compound & space group & method & result \\
\hline
FeAu(CN)$_{3}$ & Cm & DFT (r2SCAN) & largest atomic moment 1.70 μB; magnetisation 0.15 T; lead of parallel spins over the best other order 4 meV per magnetic atom \\
Ta2B9 & P31m & DFT (r2SCAN) & formation energy 0.10 eV per atom \\
SrAg$_{2}$SnSe$_{4}$ & Ama2 & HSEsol & formation energy -0.80 eV per atom \\
ScCoIrGa$_{4}$ & P4/mmm & DFT (r2SCAN) & theoretical band gap 0.00 eV \\